Simulation summary

Within rev-vdW-DF2, Si₂H₆ adsorbed on the N(CH₃)₂-precovered, Si-terminated C54-TiSi₂(111) surface (3.7 N(CH₃)₂/nm²) (A = 1.36 nm²) (remark: an adsorbed state may be short-lived; it may split as it lands) is found to have a longest silicon-hydrogen bond length in the adsorbate of 1.50 Å and a Si–Si bond length in the adsorbate of 2.35 Å.
Coᵢ in NiSi₂ in Fm3̄m, #225 was studied in r2SCAN (remark: not checked against measurements; the real crystal may never be dilute in its defects), where its ΔEf relative to the most stable Co site (Ni-rich limit set by E_f = 0 for a native defect) equals 2.54 eV, its ΔEf relative to the most stable Co site (Si-rich limit set by E_f = 0 for a native defect) equals 4.04 eV and its defect formation energy relative to the lowest-energy Co site, with chemical potentials halfway between their extremes equals 3.29 eV.
Within r2SCAN+rVV10, polar orthorhombic (Pca2_1) ZrO₂, Gd on 6.25% of cation sites, Ce on 3.12% of cation sites, compensating O vacancies on 1.56% of O sites (0 GPa, Zr₂₉Gd₂CeO₆₃ quasirandom supercell, single configuration) (remark: not checked against measurements; 4f levels left out) is found to have a calculated bandgap (counting any defect levels) of 2.1 eV.
regular network Ga-O bond near the interface of a-InGaZnO₄ with an a-Al₂O₃ overlayer (2.3 Å into the amorphous InGaZnO4 from interface 1, total charge 0, reaction: among the atoms of Ga-O + H2, a step that breaks Ga-O, In-O, In-O, In-O, Zn-O, Zn-O, Zn-O, O-Al and H-H and forms In-O, In-O, Zn-O, Zn-H, Zn-O, O-H and O-Al) was studied in r2SCAN+rVV10 (remark: one path at one site in one model; may include a change elsewhere in the stack; not checked against measurements), where its ΔE = E_final − E_initial equals 0.70 eV.
zinc-blende-type Ga₀.₇₅Sc₀.₂₅N alloyed with Y at a cation fraction of 12.5% (0 GPa, Ga₃₀Sc₁₂Y₆N₄₈ quasirandom supercell, single configuration) was studied in r2SCAN+rVV10 (remark: not checked against measurements), where its relative energy with respect to the wurtzite phase equals 78.1 meV per formula unit.
Cl adatom on amorphous SiO₂ with 4.1 OH/nm² (adsorbate loading of 0.69 per nm²) was studied in r2SCAN+rVV10 (remark: one small patch, and a learned potential made the glass; the surface is metastable, as it has a lower form), where its substrate deformation energy E_def,sub equals 0.27 eV, its interaction energy (E_int) of the distorted fragments, adsorbate and surface equals -0.79 eV, its nonlocal dispersion contribution to the adsorption energy equals -0.08 eV, its change in zero-point vibrational energy on adsorption equals 0.02 eV and its maximum harmonic frequency of the adsorbate equals 159 cm^-1.
Within LAK on r2SCAN geometries, an O atom (neighbours Ga at 1.86 Å (which has 3 O), Ga at 1.88 Å (4 O), In at 2.24 Å (6 O); 3.08 Å from the defect) at an O vacancy (charge +1; the missing O was bonded to 1 Ga and 2 Zn; nearest metals Ga at 1.9 Å, Zn at 2.3 Å, Zn at 2.3 Å, Zn at 3.1 Å and In at 3.7 Å) in amorphous InGaZnO4 of low density (5.24 g/cm³) (remark: not checked against measurements; a learned potential made the glass; this form is never the stable one in HSE06) is found to have an isotropic component of the ¹⁷O hyperfine tensor of -86.0 MHz, a ¹⁷O hyperfine principal value (smallest in magnitude) of -77.0 MHz, a ¹⁷O hyperfine principal value (intermediate in magnitude) of -77.0 MHz and a largest-magnitude ¹⁷O A-tensor principal component of -103 MHz.
Within r2SCAN+rVV10, a free-standing θ-Al₂O₃(100) slab (C2/m) with 8 cation layers (hkl relative to a 11.8 Å × 2.9 Å × 5.6 Å cell, unpassivated) (remark: not checked against measurements) is found to have a surface energy σ (mean of both faces) of 1.0 J m-2, an energy relative to the bulk α (corundum, R-3c) phase of 203.6 meV per cation, an energy of the crystal that it was cut from relative to the bulk α (corundum, R-3c) phase of 76.9 meV per cation and an absolute value of the vacuum-level discontinuity across the film of 0.00 eV.